Simulation summary

DFT-PBEsol run on Ir2Ni8Zn(001) surface [C2/m, No. 12], 10.9 Å thick layer finished: workfunction = 4.92 eV
SCAN+rVV10 run on Ru3AuAl4 [Pmmm, No. 47], Pd_Ru center (14-fold site), substitution level 1/12 finished: substitutional energy = -0.07 eV
rVV10 run on TaPtS2Se2 [P3m1, No. 156], Fe_Ta center, substitution level 1/4 finished: DOS near EF (about ±0.4 eV) = 0.263 states/eV per atom
HSEsol run on Mg3ZrIr4 [P4/mmm, No. 123], Ru_Ir center, substitution level 1/16 finished: DOS near EF (about ±0.4 eV) = 0.301 states/eV per atom
DFT-r2SCAN run on TaW3Mo8(001) surface [Immm, No. 71], 4.7 Å thick layer finished: mean distance to the closest neighbouring atom = 2.603 Å, separation of the film's two opposite outermost atomic planes = 2.972 Å, shortest interatomic contact = 2.514 Å
PBEsol+D3(BJ) run on SbTeCl [P3m1, No. 156] finished: calculated smallest valence-to-conduction band gap at the same k-point = 0.899 eV
DFT-HSE06 run on Sc2CuAgO4 [C2/m, No. 12] finished: calculated energy band gap = 3.64 eV
DFT-PBEsol run on L12 CrNi3 [Pm-3m] finished: bulk modulus B0 = 228 GPa
SevenNet-0 (machine-learned potential) run on Ba3SnO [Imma], neutral Ba vacancy (12-fold site), 30-atom cell, from the pure elements finished: defect formation energy = 1.05 eV
DFT-PBEsol run on Nb2Cr3Co [R-3m, No. 166], Fe_Co center, substitution level 1/4 finished: substitutional energy = 0.04 eV
SevenNet-0 (machine-learned potential) run on Ir5Sn7 [I4mm], In substituting for Sn (site 1 of 3), 1 in 21 finished: substitutional energy = 0.23 eV
HSE06+D3 run on WMo3S4Se4 [P-6m2], neutral Se-on-S antisite (site 2 of 2), 36-atom cell finished: calculated widest gap in the density of states around EF = 1.284 eV, calculated E_gap (HOMO-LUMO) = 1.284 eV
PET-OMat-S (machine-learned potential) run on Zr3Ge2 [P4/mbm, No. 127] finished: bulk modulus B0 = 118 GPa
DFT-PBEsol run on LiCaAs, slab cut parallel to the (001) plane, ~8 Å thick finished: conduction band minimum below the vacuum level = 1.94 eV
MACE-MPA-0+D3(BJ) (machine-learned potential) run on ordered GaTe0.125Se0.625S0.25 [P3m1, No. 156], neutral V_Ga center (site 5 of 8), 48-site supercell, all Δμ = 0 relative to the elemental phases (remark: doubtful) finished: defect formation energy = 2.09 eV
HSE12s run on Zn3S2Se(110) surface [Cmc21, No. 36], 11.3 Å thick layer finished: calculated smallest valence-to-conduction band gap at the same k-point = 3.522 eV
DFT-HSE06 run on LaInOSe2 [Aem2], (110) surface, 10.6 Å film finished: valence band maximum below the vacuum level = 6.03 eV
DFT-HSE06 run on VPd, slab cut parallel to the (001) plane, roughly 12 Å in thickness, outermost Pd sites occupied by Ag finished: workfunction = 4.10 eV
DFT-r2SCAN run on La2Rh3Ge(10-10) surface [P63/mmc, No. 194], 9.7 Å thick layer finished: mean distance to the closest neighbouring atom = 2.678 Å, separation of the film's two opposite outermost atomic planes = 8.431 Å, shortest interatomic contact = 2.510 Å
PET-MAD-S 1.6 (machine-learned potential) run on FrPbCO3F [P-6m2, No. 187] (remark: without LO-TO splitting) finished: ω_max(Γ) = 1399 cm-1
BEEF-vdW run on InGa6P7 [Imm2], neutral P vacancy (site 1 of 4), 28-atom cell finished: calculated widest gap in the density of states around EF = 0.331 eV, calculated E_gap (HOMO-LUMO) = 0.000 eV
DFT-PBEsol run on Ga4BP5 [R3m], (11-20) surface, 7.4 Å film finished: conduction band minimum below the vacuum level = 4.38 eV
rev-vdW-DF2 run on TaTi2SnS8 [P2/m] finished: enthalpy of formation = -1.11 eV per atom
DFT (LDA) run on SrMgAl4(10-10) surface [P6/mmm, No. 191], 16.1 Å thick layer finished: workfunction = 4.16 eV
DFT (LDA) run on Zr2N2Te [P-3m1, No. 164] finished: DOS near EF (about ±0.4 eV) = 0.133 states/eV per atom
DFT-PBEsol run on TiRuSi(100) surface [Pnma, No. 62], 9.0 Å thick layer finished: workfunction = 4.76 eV
r2SCAN+D3(BJ)-ATM run on Hg2ZnSTe2 [I-4m2] finished: volume per atom = 29.5 Å3/atom
MACE-MPA-0 (machine-learned potential) run on ordered Cd0.25Zn0.75Se0.5Te0.5(010) surface [Cm, No. 8], 6.3 Å thick layer finished: surface energy γ = 0.21 J/m2
PET-OMat-S (machine-learned potential) run on Li2PtH6 [Fm-3m], (111) surface, 11.4 Å film finished: surface energy γ = 0.11 J/m2
r2SCAN+D3(BJ) run on TaSn2Se6 [C2/m], sheet, 2 layers finished: cleavage energy Ecl = 0.32 J/m2
DFT-r2SCAN run on inverse spinel NiAl2O4 [Imma, No. 74], neutral Al_Ni center, supercell size: 28 atoms finished: mean radial displacement of the defect's first coordination shell (positive outward) = -0.128 Å, largest displacement magnitude among host-lattice atoms = 0.171 Å
DFT-PBEsol run on Au6Ag2In [C2/m], (010) surface, 8.3 Å film finished: workfunction = 4.89 eV